First-principles data

Q: What does DFT (r2SCAN) give for hexagonal Re<sub>3</sub>B<sub>4</sub>C in P-6m2, #187?
A: The volume is 9.3 Å³/atom.

Q: What does DFT (r2SCAN) give for hexagonal CeB<sub>2</sub> in P6/mmm, #191?
A: The net moment is 0.00 μB/atom.